cubic PtAlSn intermetallic in F-43m | GGA-PBEsol | density of states N(E) averaged over approximately EF ± 0.2 eV: 0.354 states/eV per atom | average electron speed at the Fermi level: 9.572 10⁵ m/s | Hill-averaged shear modulus GH: 36.01 GPa | Hill Young's modulus EH: 98.63 GPa | stiffness matrix element C11: 169.0 GPa | stiffness matrix element C12: 104.2 GPa
trigonal copper nickel oxide (Cu2NiO2) in P-3m1 | SCAN | density of states N(E) averaged over approximately EF ± 0.2 eV: 0.430 states/eV per atom | spin polarization P close to the Fermi level: 67.23 % | max. atomic spin moment ms: 1.433 Bohr magnetons
rhombohedral titanium hafnium niobium carbide (TiHf2Nb3C3) in R3, same cell size and shape as TiTa2Nb3C3 | r²SCAN | density of states N(E) averaged over approximately EF ± 0.2 eV: 0.847 states/eV per atom
tetragonal lanthanum nickel germanide (LaNiGe) in P4/nmm, same cell size and shape as LaRuGe | GGA-PBEsol | density of states N(E) averaged over approximately EF ± 0.2 eV: 0.806 states/eV per atom | directionally averaged bare plasma frequency: 2.859 eV | basal-plane Drude plasma energy ħω_p: 3.115 eV | intraband plasma frequency ωp (E ∥ c): 2.261 eV | direction-averaged resistivity scaling figure of merit (ρ0λ): 19.13 10⁻¹⁶ Ω m² | basal-plane ρλ: 16.27 10⁻¹⁶ Ω m²
LuNi2Si2 in I4/mmm, +2% uniaxial strain along [100], other dimensions held | HSE03+SOC | density of states N(E) averaged over approximately EF ± 0.2 eV: 0.430 states/eV per atom | E_strained − E_unstrained: 4.193 meV atom⁻¹ | uniaxial stress σ (positive in tension): 4.636 GPa
CsCl-type VRu | LDA | density of states N(E) averaged over approximately EF ± 0.2 eV: 1.648 states/eV per atom | average electron speed at the Fermi level: 2.978 10⁵ m/s
hexagonal SrNi2Cu3 intermetallic in P6/mmm, same cell size and shape as SrNi2Zn3 | MS0 (remark: doubtful: the cells may be in different spin or electronic states, so their differences needn't come from the stated change) | density of states N(E) averaged over approximately EF ± 0.2 eV: 0.600 states/eV per atom
tetragonal cobalt ruthenium silicide (Co2RuSi2) in I4/mmm, +2% (001) biaxial strain, out-of-plane dimension fixed | r2SCAN+rVV10 | density of states N(E) averaged over approximately EF ± 0.2 eV: 0.547 states/eV per atom | spin polarization P close to the Fermi level: -63.11 % | max. atomic spin moment ms: 1.395 Bohr magnetons
tetragonal niobium nitride (Nb4N5) in I4/m, (001) in-plane biaxial strain of +1.6% | LDA | density of states N(E) averaged over approximately EF ± 0.2 eV: 0.254 states/eV per atom
AgAl5 in P2/m | LDA | density of states N(E) averaged over approximately EF ± 0.2 eV: 0.361 states/eV per atom
rhombohedral Ti2V3Mn intermetallic in R-3m | GGA-PBEsol | density of states N(E) averaged over approximately EF ± 0.2 eV: 1.280 states/eV per atom | Hill-averaged shear modulus GH: 50.34 GPa | Hill Young's modulus EH: 138.2 GPa | stiffness matrix element C11: 242.1 GPa | stiffness matrix element C12: 134.5 GPa | stiffness matrix element C13: 154.4 GPa
tetragonal HfTiNbPd intermetallic in P4mm | HISS+SOC | density of states N(E) averaged over approximately EF ± 0.2 eV: 0.683 states/eV per atom | average electron speed at the Fermi level: 4.928 10⁵ m/s
NbIr in P4/mmm, -1.6% biaxial strain in the (110) plane | r2SCAN+SOC | density of states N(E) averaged over approximately EF ± 0.2 eV: 0.762 states/eV per atom | average electron speed at the Fermi level: 6.213 10⁵ m/s
orthorhombic gallium aluminum arsenide (GaAl2As3) in Immm | WC | density of states N(E) averaged over approximately EF ± 0.2 eV: 0.477 states/eV per atom
orthorhombic Zr2AuAg intermetallic in Pmm2 | GGA-PBEsol | density of states N(E) averaged over approximately EF ± 0.2 eV: 1.017 states/eV per atom | average electron speed at the Fermi level: 3.408 10⁵ m/s | Hill-averaged shear modulus GH: 34.50 GPa | Hill Young's modulus EH: 95.04 GPa | directionally averaged bare plasma frequency: 4.827 eV | direction-averaged resistivity scaling figure of merit (ρ0λ): 9.438 10⁻¹⁶ Ω m²
tetragonal ZrIn2Zn intermetallic in I4/mmm | SCAN+rVV10 | density of states N(E) averaged over approximately EF ± 0.2 eV: 0.619 states/eV per atom | average electron speed at the Fermi level: 5.319 10⁵ m/s